1. α-cristobalite SiO2(101) with 4.9 Si-H per nm², (dimethylamino)trimethylsilane adsorbed, 1.63 nm² cell: optB88-vdW//r2SCAN+rVV10 (remark: not checked against measurements) adsorption energy for molecular (undissociated) adsorption, negative if favourable -0.58 eV